DFT results

Co(CH3N(CH3)CH2CHN(CH3)CH3)Cl2 adsorbed on Co/Si-terminated CoSi2(110) by rev-vdW-DF2 (remark: some starts fell apart, so it may be short-lived) -> C-C bond length within the adsorbate 1.51 Å, Co-N bond length within the adsorbate 2.06 Å, longest Co-Cl bond length within the adsorbate 2.54 Å
Al(N(CH3)2)(Me-amd) adsorbed on Al/Cu-terminated θ-CuAl2(101), Me-amd: N,N'-dimethylacetamidinate by rev-vdW-DF2 -> C-C bond length within the adsorbate 1.49 Å